DFT results

Calculations on the complex formed by a substitutional Ga impurity at the Hf site and a substitutional W impurity at the Hf site in hafnium zirconate (Pc, monoclinic) (polar orthorhombic phase, Hf and Zr in alternate (001) planes, charge 0, spin 1/2, about C1 symmetry, nucleus: W with 7 O at 1.89 to 2.28 Å, part of the defect and with the most spin) with PBEsol on HSE06 geometries (remark: transition-metal guests' couplings missed their lab check; the orbital term is left out, and may be large; the isotropic part lacks core polarization) yield a ¹⁸³W anisotropic HFCC (A∥ − A_iso)/2 of -33.7 MHz.